Computed values

HgGaAlS4 (I-4) by r2SCAN → me* 0.27 m_e
Li2ZnS2 (P3m1) by r2SCAN → me* 0.25 m_e
LiNbO3-type ZnGeO3 (R3c) by r2SCAN → me* 0.26 m_e
Cs3CaPb2Cl9 (P-3m1) by r²SCAN+rVV10 → me* 0.73 m_e